Simulation summary

Compound	Space group	System	Functional	Remark	Result
FeAs₄(001)	No. 12	t_film = 4.6 Å	PBEsol+SOC	-	density of states N(E) averaged over approximately EF ± 0.2 eV 0.585 states/eV per atom; largest on-site spin moment 0.906 μB; magnitude of the largest atomic orbital magnetic moment 0.034 μB
WMo₂Ge₆(010)	No. 71	t_film = 4.1 Å	r²SCAN+SOC	doubtful: it includes the strain energy of another functional's geometry	specific surface energy 1.52 J/m²
BeZn4S5	I-4m2	B substituting for Zn (site 2 of 2), 1 in 20	DFT (r2SCAN)	-	unit-cell parameter a 3.706 angstrom; c 26.46 angstrom; mean dopant–neighbour distance over the 4 closest atoms 1.988 angstrom; volume change per atom -1.685 %
Pb₂Cd₂SnSe₅(010)	No. 166	t_film = 8.4 Å	HSEsol	-	valence band maximum below the vacuum level 5.11 eV